DFT results

With r2SCAN+D4, we obtain for a neutral vacant Al site in rhombohedral CaCuZnAl (space group R3m) (supercell size: 32 atoms) an electronic DOS in a window of about ±0.4 eV centered on the Fermi energy of 0.415 states/eV per atom.
With HSE12, we obtain for Ta3Mo5 (space group Im-3m) an electronic DOS in a window of about ±0.4 eV centered on the Fermi energy of 0.460 states/eV per atom.
Calculations on a neutral Zr vacancy in ZrNb3C3 (space group R3m) (28-atom cell) with r2SCAN yield an electronic DOS in a window of about ±0.4 eV centered on the Fermi energy of 0.503 states/eV per atom.
Calculations on Au substituting for Rh (next to 12 Nb and 2 Rh) in Nb13Rh3 (space group Amm2) (1 in 6) with HSE06 yield an electronic DOS in a window of about ±0.4 eV centered on the Fermi energy of 0.657 states/eV per atom.
With MS-PBEl, we obtain for a Pd substitutional on Ru (site 1 of 2) in tetragonal Hf₅Ru₃ (space group P4/mmm) (1/12 substitution) an electronic DOS in a window of about ±0.4 eV centered on the Fermi energy of 0.695 states/eV per atom.
With BEEF-vdW, we obtain for Cu substituting for Ag in SrMg9Ag2 (space group P6/mmm) (1 in 12) an electronic DOS in a window of about ±0.4 eV centered on the Fermi energy of 0.419 states/eV per atom.
Calculations on monoclinic Sn₂GeTeSe₃ (space group Cm) with LDA yield an electronic DOS in a window of about ±0.4 eV centered on the Fermi energy of 0.341 states/eV per atom, a polycrystalline shear modulus in the Voigt-Reuss-Hill approximation of 18.33 GPa, a polycrystalline Young's modulus (Hill) of 49.11 GPa, a highest Gamma-point phonon wavenumber of the calculated cell of 193.4 cm^-1, an energy relative to the composition-weighted average of Sn₂GeTe₄ and Sn₂GeSe₄ in their C2/m forms of 6.392 meV/atom and a Poisson's ratio (Voigt–Reuss–Hill average) of 0.339.
With HSE06+D3(BJ), we obtain for a neutral vacant S site (site 1 of 8) in trigonal Ta₂WVS₈ (space group P3m1) (supercell size: 36 atoms) an electronic DOS in a window of about ±0.4 eV centered on the Fermi energy of 0.240 states/eV per atom, a spin polarization ratio near the Fermi energy of 9.96 %, a total spin magnetic moment of the cell of 2.945 Bohr magnetons and a highest spin magnetic moment among all atomic sites of 1.200 Bohr magnetons.
With HSE06, we obtain for Bi substituting for Si (6-fold site) in Yb3Cu4Si4 (space group C2/m) (1 in 12) an electronic DOS in a window of about ±0.4 eV centered on the Fermi energy of 0.499 states/eV per atom.
Calculations on a neutral Zr vacancy in Zr2Ta3WC6 (space group P-3m1) (36-atom cell) with PBEsol yield an electronic DOS in a window of about ±0.4 eV centered on the Fermi energy of 0.264 states/eV per atom.
Calculations on Y2Pd4InGe3 (space group C222) with HISS yield an electronic DOS in a window of about ±0.4 eV centered on the Fermi energy of 0.432 states/eV per atom.
With HISS, we obtain for monoclinic Nb₂TaMo₂W₄ (space group C2/m) an electronic DOS in a window of about ±0.4 eV centered on the Fermi energy of 0.396 states/eV per atom.
With rVV10, we obtain for trigonal Nb₂W₂S₇Te (space group P3m1) an electronic DOS in a window of about ±0.4 eV centered on the Fermi energy of 0.454 states/eV per atom, a polycrystalline shear modulus in the Voigt-Reuss-Hill approximation of 16.41 GPa, a polycrystalline Young's modulus (Hill) of 44.06 GPa, an elastic stiffness coefficient c11 of 112.8 GPa, an elastic stiffness coefficient c12 of 49.78 GPa and an elastic stiffness coefficient c13 of 18.08 GPa.
With r2SCAN, we obtain for a neutral Mn vacancy in Mn2ZnO6 (space group P-31m) (27-atom cell) an electronic DOS in a window of about ±0.4 eV centered on the Fermi energy of 0.312 states/eV per atom, a spin polarization ratio near the Fermi energy of 99.05 %, a total spin magnetic moment of the cell of 5 Bohr magnetons and a highest spin magnetic moment among all atomic sites of 2.364 Bohr magnetons.
Calculations on orthorhombic Ti₃Pt₂Zn (space group Pmma) with HSE06 yield an electronic DOS in a window of about ±0.4 eV centered on the Fermi energy of 0.385 states/eV per atom, a spin polarization ratio near the Fermi energy of 18.32 % and a highest spin magnetic moment among all atomic sites of 0.710 Bohr magnetons.
Calculations on rhombohedral Mg₃Zn₈Al (space group R3m) with MS-B86bl yield an electronic DOS in a window of about ±0.4 eV centered on the Fermi energy of 0.291 states/eV per atom.
Calculations on a neutral O interstitial in monoclinic Hf₈C₄N₃ (space group C2/m) (supercell size: 30 atoms) with r2SCAN yield an electronic DOS in a window of about ±0.4 eV centered on the Fermi energy of 0.226 states/eV per atom.
With r2SCAN, we obtain for CoNi5Cu10 (space group Cmmm) an electronic DOS in a window of about ±0.4 eV centered on the Fermi energy of 0.861 states/eV per atom, a spin polarization ratio near the Fermi energy of -34.63 %, a highest spin magnetic moment among all atomic sites of 1.987 Bohr magnetons and an energy relative to the composition-weighted average of Ni₃Cu₅ and Co₃Cu₅ in their Fmmm forms of 7.673 meV/atom.
Calculations on V7Ru (space group Im-3m) with GAM yield an electronic DOS in a window of about ±0.4 eV centered on the Fermi energy of 1.363 states/eV per atom.
Calculations on ZrBi (space group P213) with TASK yield an electronic DOS in a window of about ±0.4 eV centered on the Fermi energy of 0.420 states/eV per atom.
With r2SCAN, we obtain for a neutral vacant Te site (site 3 of 3) in tetragonal La₂SbTe₃ (space group P4/nmm) (supercell size: 24 atoms) (remark: doubtful) an electronic DOS in a window of about ±0.4 eV centered on the Fermi energy of 0.246 states/eV per atom.
With PBEsol, we obtain for a S substitutional on Se in rhombohedral Pd₃Se₂ (space group R3) (1/14 substitution) an electronic DOS in a window of about ±0.4 eV centered on the Fermi energy of 0.373 states/eV per atom.
With r2SCAN, we obtain for a Ni substitutional on Ag in B11 TiAg (space group P4/nmm) (25% Ni-doped) an electronic DOS in a window of about ±0.4 eV centered on the Fermi energy of 0.583 states/eV per atom.
Calculations on a Cd substitutional on Si in Mn5Si3-type Y₅Si₃ (1/18 substitution) with vdW-DF-cx yield an electronic DOS in a window of about ±0.4 eV centered on the Fermi energy of 0.719 states/eV per atom.